| formula | space group | system | method | calculated gap between filled and empty levels [eV] |
|---|---|---|---|---|
| Cu2ZrSTe2 | P-1, no. 2 | neutral Zr antisite on the Cu site (Zr_Cu) (next to 1 Cu, 2 S, 2 Te and 2 Zr), 24 atoms per supercell | AK13 | 0.142 |